{"formula": "a-HfO2 (6.7 OH/nm²)", "case": "surface Hf atom (bonded to 6 O, and to F of the adsorbate; 3.1 Å below the adsorbate-free surface's top heavy atom) beside intact adsorbed MoF6, surface coverage 0.84 nm⁻²", "xc": "r²SCAN ΔSCF on r²SCAN+rVV10 geometries", "remark": "its lab check passed, but had no case like this; one small patch, and a learned potential made the glass; partly dissociated, with a bond stretched by over 18%; its calibration, in a metal, may not carry over; a bond of the surface opens; less sure for a transition metal in a compound", "Hf 4f7/2 binding energy (referenced to the vacuum level of the adsorbate-free surface, calibrated to one measured line) [eV]": 21.24}